pyrochlore Sm2Zr2O7: theory against experiment

### Static dielectric constant
| source | value | notes |
|---|---|---|
| lab | 20.5 | ceramic |
| r2SCANh | 33.4 | calculated |
| r2SCAN | 35.8 | calculated |

### Formation energy
| source | value | notes |
|---|---|---|
| lab | -973 kcal/mol, or -3.84 eV/atom | formation enthalpy, 298 K |
| r2SCAN | -3.775 eV/atom | calculated |
| r2SCANh | -3.813 eV/atom | calculated |
| HSE06 | -3.622 eV/atom | calculated |